First-principles data

Formula & Space group & Theory & Result \\
\hline
Pt14VTi & P4/mmm, tetragonal & r2SCAN & magnetic moment 0.00 μB per atom \\
Sr6CaZrB6O18 & R-3, rhombohedral & r2SCAN & distance to the next valence band 0.00 eV \\